Formula, Symmetry, Functional, Theoretical density [g/cm^3], E_compound − E_competing phases [meV/atom], E_coh per atom [eV/atom], D(E_F) [per eV per atom]
Mn3Zn, No. 223, PBE, 7.86, 139, 3.08, 0.96